PET-MAD-S 1.6 (machine-learned potential) predicts that rhombohedral Al2 C1 Te1 (R3m, #160) has a bulk modulus of 74 GPa.
MACE-MPA-0 (machine-learned potential) gives wurtzite GaP (P63mc) a bulk modulus of 81 GPa. As measured, GaP (F-43m) has a bulk modulus of 88.8 GPa (single crystal, 300 K, from single-crystal elastic constants).
PBE+D3(BJ) gives trigonal Cd1 Cl2 (P$\bar{3}$m1, #164) a bulk modulus of 21 GPa.
PET-OMat-S+D3(BJ) (machine-learned potential) gives HfSn2S6 (C2/m) a bulk modulus of 39 GPa.
DFT (PBEsol) gives monoclinic Al1 In1 N4 Sc2 (Cm, #8) a bulk modulus of 208 GPa.
r2SCAN meta-GGA predicts that orthorhombic Ge1 O4 Sn1 (Pmmm, #47) has a bulk modulus of 223 GPa.
DFT (PBEsol) gives Cd2AsCl (R3m) a bulk modulus of 33 GPa.
DFT (PBEsol) gives tetragonal Al1 Ni1 Ru1 Ti1 (P4mm, #99) a bulk modulus of 199 GPa.
PET-OMat-S (machine-learned potential) gives Hf2TiVN4 (Cmmm) a bulk modulus of 246 GPa.
PET-OMAD-S (machine-learned potential) gives hexagonal Hf1 Mo1 N2 (P$\bar{6}$m2, #187) a bulk modulus of 289 GPa.
Stillinger-Weber (force field) gives orthorhombic S3 Se1 Te1 Zn5 (Imm2, #44) a bulk modulus of 87 GPa.
r2SCAN meta-GGA gives rocksalt ZrC a bulk modulus of 231 GPa. As measured, ZrC (Fm-3m) has a bulk modulus of 206 GPa (298 K).